{"compound": "ScHfCN", "space_group": "R3m", "system": "O substituting for N, 14.3% O", "method": "DFT-PBE", "remark": "doubtful: the average over energy may be far from the value at the Fermi level itself, and can even change the other way", "density of states within about 0.4 eV of the Fermi level [states/eV per atom]": 0.101}
{"compound": "CaH2O2", "system": "sheet", "method": "DFT-PBE", "electron affinity [eV]": 1.2}
{"compound": "trigonal Te", "space_group": "P3121", "system": "I substituting for Te, 5.56% I", "method": "r2SCAN+D3(BJ)", "lattice constant a [Å]": 4.443, "lattice constant c [Å]": 6.067, "mean distance from the doped site to its 2 nearest neighbours [Å]": 3.100, "change in volume per atom [%]": 1.032}
{"compound": "B1 ClLi", "system": "(110) surface, film thickness 10.7 Å", "method": "HSE06@PBE", "ionization energy [eV]": 7.7}
{"compound": "TiTaAl4", "space_group": "Amm2", "method": "DFT-r2SCAN", "density of states within about 0.4 eV of the Fermi level [states/eV per atom]": 0.391}
{"compound": "GaTe", "system": "freestanding sheet", "method": "DFT-PBE", "lattice constant a [Å]": 4.135, "height between the outermost atoms [Å]": 5.017}
{"compound": "CHfN₂Ti₂", "space_group": "Cm", "system": "neutral V_N defect (next to 3 Hf and 3 Ti), in-plane strain: -1.5% biaxial, plane: (112̄0), cell size: 24 atoms, μi = μi(pure element)", "method": "DFT-PBEsol", "formation energy [eV]": 3.1}
{"compound": "MgS₅Zn₄", "space_group": "R3m", "method": "DFT (LDA)", "lattice constant a [Å]": 3.786, "lattice constant c [Å]": 46.57}
{"compound": "GaNb₄Se₈", "space_group": "F4̄3m", "system": "neutral V_Nb defect, 26 atoms per supercell", "method": "DFT-PBEsol", "mean outward shift of the defect site's first shell of neighbours [Å]": -0.013, "largest shift of a host atom [Å]": 0.159}
{"compound": "GeO₄Si", "space_group": "P2₁/c", "system": "(010) surface, film thickness 6.6 Å", "method": "DFT-r2SCAN", "electron affinity [eV]": 5.1}
{"compound": "GeSi5N8", "space_group": "R-3m", "system": "neutral Ge-on-Si antisite (4-fold site), 28-atom cell, from the pure elements", "method": "SevenNet-l3i5 (machine-learned potential)", "formation energy [eV]": 2.2}
{"compound": "ZrPt3Se8", "system": "sheet", "method": "DFT-PBE", "ionization energy [eV]": 5.5}